According to DFT-LDA, Ga_Al⁰ (next to 2 As and 2 Sb) in Ga3Al2AsSb4 (Imm2, no. 44) (relative to the pure elements, supercell of 50 atoms) has an E_form of 0.2 eV.
At the DFT (PBEsol) level, the (001) facet of C54 titanium disilicide (Fddd, no. 70) (film thickness 4.2 Å) shows an average nearest-neighbor distance ⟨dNN⟩ of 2.473 Å, a z_max − z_min of the slab's atomic positions of 2.207 Å and a smallest interatomic separation of 2.445 Å.
According to DFT (PBE), N_O in zirconium dioxide (Ccce, no. 68) (doped at 1 in 16, biaxially strained by -3.6% in the (110) plane) has a ΔE_sub of 5.6 eV.
According to DFT (PBEsol), the (100) facet of Hf2CN (C2/m, no. 12) (film thickness 14.6 Å) has a work function Φ of 3.2 eV.